Computed values

We ran DFT-PBEsol on Sc4GaC2Bi (space group P-6m2) (on the lattice of Sc4GaC2Sb) and found that its bulk modulus is 107 GPa.